Calculations on PbMg2S2Se (space group Cmc21) with DFT (LDA) yield a computed VBM–CBM gap of 1.8 eV.

With DFT-PBEsol, we obtain for Y4Se3STe2 (space group C2) a computed VBM–CBM gap of 1.3 eV.